DFT results

r²SCAN gives the 193Ir Mössbauer spectrum of AcIrH4 in C2/c a ΔEQ(Ir) of 12.59 mm/s, a Vzz at the Ir nucleus of 81.6 ×10²¹ V/m² and an EFG asymmetry parameter η at the Ir site of 0.05.
r²SCAN predicts that a neutral V_Si center in beta-Al9Mn3Si (Si-rich regime) (remark: ends as Al on Si's site, 4.3 Å from a vacancy of Al) has a defect formation energy of 1.77 eV.
r2SCAN+rVV10 gives Li(110)/Ni2Si(101) (Co2Si structure) (remark: this method failed its lab check) an effective work of adhesion min(W_sep, 2γ_metal) of 1.21 J/m².
HSE predicts that an Ag_i center in Ta2O5 glass (remark: this method missed its lab check; a learned potential made the glass) has a standard deviation of the vertical +2 → +1 trap level above the valence band edge, taken over sites of 0.11 eV.
HSE gives SmIr3B2 in P6/mmm an intrinsic S at T = 300 K (DOS scattering model) of -5 uV/K, an intrinsic S at T = 600 K (DOS scattering model) of -9 uV/K and an intrinsic S at T = 900 K (DOS scattering model) of -12 uV/K.
r²SCAN predicts that Ba5Si2Sb in I4/mcm has an E above hull of 0.0 meV/atom, a cohesive energy Ec of 3.50 eV/atom, an electronic density of states at the Fermi level N(EF) of 0.02 per eV per atom, an unrenormalized Sommerfeld coefficient γ0 of 0.40 mJ/(mol K²) and a DFT+SOC formation energy of -0.746 eV/atom.
r²SCAN gives NiPt2Sn in I4/mmm, no. 139 a Vzz at the Pt nucleus of 12.5 ×10²¹ V/m² and an EFG asymmetry parameter η at the Pt site of 0.00.
HSE06 with spin–orbit coupling predicts that chalcopyrite ZnGeSb2 in I-42d has an intrinsic S at T = 300 K (DOS scattering model) of -447 uV/K and an intrinsic S at T = 900 K (DOS scattering model) of -23 uV/K.